With DFT (PBEsol), we obtain for MgCdSTe (P3m1) (remark: doubtful) a static relative permittivity of 9.4.